monoclinic HfO2 in P21/c, interstitial Au by r²SCAN → nearest-neighbour Au–O distance, charge state +3 1.99 Å, nearest-neighbour Au–O distance, charge state -1 2.22 Å
ordered Hf₀.₅Zr₀.₅O₂ in P1̄, point defect Au_Zr, ordered alloy by r²SCAN → nearest-neighbour Au–O distance, charge state -2 2.06 Å, off-center distance of the Au dopant, charge state -2 0.70 Å, nearest-neighbour Au–O distance, charge state -3 2.03 Å, off-center distance of the Au dopant, charge state -3 1.02 Å